Compound; Case; Theory; Remark; Result
HCHO(ads) → CH2(ads) + O(ads) on Ru(0001) at a CO precoverage of 9.8 nm⁻²; in-plane cell area 1.02 nm²; harmonic transition-state theory on RPBE//rev-vdW-DF2; -; "log10 of the rate constant of the forward reaction in s⁻¹ at 200 °C -1.3; log10 of the rate constant of the forward reaction in s⁻¹ at 300 °C 1.0; log10 of the rate constant of the forward reaction in s⁻¹ at 400 °C 2.7; base-10 logarithm of the per-site reverse rate constant in s⁻¹ at 300 °C and unit coverages -3.0"
surface reaction CC(O)CCHO(ads) + O(ads) → CC(O)CCO(ads) + OH(ads) on Ir(100); -; harmonic transition-state theory on r²SCAN+rVV10//rev-vdW-DF2; "the same calculation in rev-vdW-DF2 missed its lab check on barriers; a much lower path may exist"; "base-10 logarithm of the per-site forward rate constant in s⁻¹ at 200 °C and unit coverages -2.6; base-10 logarithm of the per-site forward rate constant in s⁻¹ at 300 °C and unit coverages 0.3; base-10 logarithm of the per-site forward rate constant in s⁻¹ at 400 °C and unit coverages 2.3; base-10 logarithm of the per-site reverse rate constant in s⁻¹ at 300 °C and unit coverages 0.9"